DFT results

At the DD-RSH-CAM level, Ag_Ge in zinc-blende Ge0.5Si0.5 [F-43m] shows a nearest-neighbor Ag-Si distance (charge state +1) of 2.41 Å, an off-center displacement of Ag (charge state +1) of 0.16 Å, a nearest-neighbor Ag-Si distance (charge state 0) of 2.40 Å, an off-center displacement of Ag (charge state 0) of 0.07 Å, a nearest-neighbor Ag-Si distance (charge state -1) of 2.37 Å and an off-center displacement of Ag (charge state -1) of 0.04 Å.

At the r2SCAN ΔSCF on r2SCAN+rVV10 geometries level, a surface Si atom (bonded to 4 Ni and Si, and to N of the adsorbate; 0.1 Å above the adsorbate-free surface's top heavy atom) beside adsorbed atomic N on clean NiSi(010) (Pnma setting, b the shortest axis) (coverage 0.89 per nm²) (remark: its lab check passed, but had no case like this; the thin slab distorts; the surface is metastable, as it has a lower form) shows a Si 2p3/2 core-level binding energy (CLBE, Fermi-level reference, aligned to one measured peak) of 99.64 eV, a ΔBE(Si 2p3/2) vs. the substrate peak of 0.08 eV, a Si 2p3/2 CLS in the initial-state approximation, relative to the substrate peak of -0.05 eV and a ΔBE_final(Si 2p3/2) vs. substrate peak of 0.13 eV.

At the DD-RSH-CAM level, Hf on As's site in monoclinic As2Se3 [P21/c] (on the 4e site with 3 Se neighbours at a mean 2.42 Å) (remark: a charge may not be stable; unreliable, as a larger cell changes the relaxation energy greatly; this method missed its lab check on levels) shows a relaxation energy for hole capture in charge state 0 of 0.57 eV and an average phonon energy for hole capture in charge state 0 of 12 meV.

According to B3LYP-D4/C-PCM, TS1 (SiH(GeH3)2-GeH3 + HF, Si–Ge cleavage, SiGe cluster model, aq.) (3 further explicit waters, etchant at 1 mol/L, associative path; at this point: Si-F forms and 2 H transfers) has a Si–Ge distance to the leaving group of 2.524 Å, an imaginary frequency magnitude of 390 cm^-1, an interatomic distance r(Si-F) for the developing bond of 1.932 Å and a forming bond–leaving group bond angle of 177 °.

At the HSE06 level, V_O near the a-HfO2/a-In2O3 interface (1.0 Å into the amorphous HfO2 from interface 1) (remark: one site in one model; one charge is only metastable; a lower structure may be missing; this method missed its lab check) shows a Fermi level above the amorphous In2O3 VBM at which charge states +2 and +1 have equal formation energy of 3.12 eV and a Fermi level above the amorphous In2O3 VBM at which charge states +2 and 0 have equal formation energy of 3.00 eV.

According to DD-PBE0 on r2SCAN+rVV10 geometries, the Ba3Zr2O7 member of the Ruddlesden-Popper homologous series ((001) film at 0% biaxial strain, space group I4/mmm) (remark: not checked against measurements; functionals give different space groups) has a theoretical band gap of 5.13 eV.

According to LC-ωPBE-D3(BJ)/SMD//B3LYP-D4, the aqueous oxidation of the Ge-Ge bond of GeH(SiH3)2-GeH3 (a cluster model of SiGe) by peracetic acid (3 further explicit waters, etchant at 1 mol/L, one-step oxidation) (remark: this method missed its lab check; B3LYP-D4 and ωB97M-V disagree, so the saddle may be misplaced; ωB97M-V's barriers for Ge and SiGe are far above those from measured etch rates) has a Gibbs free energy barrier at 25 °C (largest rise from the reactants or any preceding minimum) of 183.8 kJ mol⁻¹ and a decadic logarithm of the Eyring–Polanyi rate per bond in s⁻¹ at 25 °C with etchant at 1 mol dm⁻³ of -19.4.

According to HSE06, wurtzite AlN alloyed with Li and Ti at 4.17% and 8.33% of the cation sites, respectively (stress-free, one quasi-random Al42Ti4Li2N48 cell, single domain) (remark: not checked against measurements) has a stress-form piezoelectric constant (e33) of 1.65 C m⁻², a stress-form piezoelectric constant (e31) of -0.56 C m⁻², a stress-form piezoelectric constant (e15) of -0.26 C m⁻² and an e31,f of -1.15 C m⁻².